Simulation summary

formula & symmetry & functional & mean density of states in a window of roughly ±0.4 eV centred on E$_{F}$ [states/eV per atom] \\
\hline
AlB2-type VB2 & P6/mmm & r2SCAN+rVV10 & 0.368 \\